- Sr2Sc2O5 [C2/m, monoclinic]: PBEsol lowest Γ-point phonon frequency excluding acoustic modes (imaginary reported as negative) 100.6 cm⁻¹
- Ca2PtInN [P4/mmm]: PET-OMat-S (machine-learned potential) lowest Γ-point phonon frequency excluding acoustic modes (imaginary reported as negative) 24.05 cm⁻¹
- CsZn4BiAs2 [P4/mmm, tetragonal]: PBEsol lowest Γ-point phonon frequency excluding acoustic modes (imaginary reported as negative) -36.26 cm⁻¹
- W3MoS2Se6 [P3m1, trigonal], (0001) plane strained biaxially by -0.75%: PET-OMat-S+D3(BJ) (machine-learned potential) lowest Γ-point phonon frequency excluding acoustic modes (imaginary reported as negative) 16.07 cm⁻¹
- TiZr2S2Se4 [C2/m, monoclinic], (010) plane strained biaxially by +0.75%: rVV10 lowest Γ-point phonon frequency excluding acoustic modes (imaginary reported as negative) -89.69 cm⁻¹
- Ba2CaCl6 [P-62m, hexagonal]: PBEsol lowest Γ-point phonon frequency excluding acoustic modes (imaginary reported as negative) 65.81 cm⁻¹, mean high-frequency relative permittivity 3.528, long-wavelength index of refraction (isotropic average) 1.878, optical anisotropy Δn (ne − no) -0.034
- Na3In3SeS5 [P31m, trigonal], at 1 gigapascals: HSE06 lowest Γ-point phonon frequency excluding acoustic modes (imaginary reported as negative) 82.70 cm⁻¹
- Ga4AsBi3 [P-43m, cubic]: HISS lowest Γ-point phonon frequency excluding acoustic modes (imaginary reported as negative) 46.64 cm⁻¹
- SrW2O6 [C2/m, monoclinic], (001) plane strained biaxially by -1%: HSE06 lowest Γ-point phonon frequency excluding acoustic modes (imaginary reported as negative) 111.3 cm⁻¹
- Pt2S3Te [P3m1]: BEEF-vdW (remark: doubtful: it relaxed to a cell whose proportions differ from the given one's by over 8%) lowest Γ-point phonon frequency excluding acoustic modes (imaginary reported as negative) 16.02 cm⁻¹
- Al6AsP2Sb3 [C2/m]: PBEsol lowest Γ-point phonon frequency excluding acoustic modes (imaginary reported as negative) 75.41 cm⁻¹
- Mg2GeO4 [Fd-3m, cubic], under uniaxial strain of -1.5% in the [001] direction: r²SCAN lowest Γ-point phonon frequency excluding acoustic modes (imaginary reported as negative) 207.4 cm⁻¹
- Ca4GeSe5 [I4, tetragonal]: PET-OMAD-S (machine-learned potential) lowest Γ-point phonon frequency excluding acoustic modes (imaginary reported as negative) 72.71 cm⁻¹
- RbLaIn2Cl6 [R3, rhombohedral]: PBEsol lowest Γ-point phonon frequency excluding acoustic modes (imaginary reported as negative) 42.12 cm⁻¹, mean high-frequency relative permittivity 3.319, long-wavelength index of refraction (isotropic average) 1.822, optical anisotropy Δn (ne − no) -0.031
- KNaCa2Br6 [R3, rhombohedral], lattice parameters set to KNaSr2Br6 values: PBEsol lowest Γ-point phonon frequency excluding acoustic modes (imaginary reported as negative) 38.37 cm⁻¹
- NbTe2Br2 [P-1, triclinic], +4.5% biaxial strain parallel to (001), zero out-of-plane strain: r²SCAN+D3(BJ) lowest Γ-point phonon frequency excluding acoustic modes (imaginary reported as negative) 45.74 cm⁻¹
- In4Al2As3Sb3 [P3m1, trigonal]: PBEsol lowest Γ-point phonon frequency excluding acoustic modes (imaginary reported as negative) 24.43 cm⁻¹
- MgNi3S4 [P-43m, cubic], [001], [110] shear strain component = +4.5%: PBEsol lowest Γ-point phonon frequency excluding acoustic modes (imaginary reported as negative) 96.51 cm⁻¹
- Nb3Mo3CuAl [R3]: MACE-MPA-0 (machine-learned potential) lowest Γ-point phonon frequency excluding acoustic modes (imaginary reported as negative) 106.8 cm⁻¹
- PtAu2Al [I-4m2]: PBEsol lowest Γ-point phonon frequency excluding acoustic modes (imaginary reported as negative) 60.80 cm⁻¹
- Li2YAlSeS3 [Pm]: PET-OMat-S+D3(BJ) (machine-learned potential) lowest Γ-point phonon frequency excluding acoustic modes (imaginary reported as negative) 81.58 cm⁻¹
- Ca2MgTe3 [P-3m1, trigonal]: PBEsol lowest Γ-point phonon frequency excluding acoustic modes (imaginary reported as negative) 66.57 cm⁻¹, mean high-frequency relative permittivity 7.413, long-wavelength index of refraction (isotropic average) 2.723, optical anisotropy Δn (ne − no) 0.005
- Ti3InN [Pm-3m, cubic], under uniaxial strain of +1.5% in the [001] direction: LDA lowest Γ-point phonon frequency excluding acoustic modes (imaginary reported as negative) 169.5 cm⁻¹
- SbSO [I4/mmm, tetragonal], under uniaxial strain of -1% in the [110] direction: PET-MAD-S 1.6 (machine-learned potential) lowest Γ-point phonon frequency excluding acoustic modes (imaginary reported as negative) -58.53 cm⁻¹